Computed values

Formula & System & Method & Remark & Ru 3d5/2 BE (vs. E$_F$, one-point calibration to experiment) [eV] & Ru 3d5/2 binding energy shift relative to the substrate peak [eV] \\
\hline
pristine ruthenium (0001) substrate & surface Ru atom (bonded to H and 9 Ru, and to Si of the adsorbate; 0.1 Å above the adsorbate-free surface's top heavy atom; one of 6 alike) beside reacted trisilylamine (split into H6NSi3 (on Ru) and 3 × H (on Ru)), coverage 0.99 per nm² & PBEsol ΔSCF on r2SCAN+rVV10 geometries & its lab check passed, but had no case like this; other products may be lower & 279.65 & -0.35 \\